Compound & Space group & Method & Remark & Energy of mixing from Ga3AlO6 and In3AlO6 in the R3 structure [meV/atom] \\
\hline
In2GaAlO6 & R3 & PBE+D3(BJ) & doubtful: it includes the strain energy of another functional's geometry & 6.331 \\